First-principles data

- additional rhodium atom in the amorphous W<sub>2</sub>C matrix, largest interstitial voids as initial sites, relaxed, arithmetic mean over sites: RPBE on r²SCAN geometries (remark: the same calculation in r2SCAN missed its lab check; a learned potential made the glass; the glass settled further at some sites; other atoms move most in some hops; single hops understate the barrier to diffusion) energy barrier of the most facile single hop 2.14 eV, solution energy at the saddle point of the lowest-barrier hop, relative to bulk Rh 2.52 eV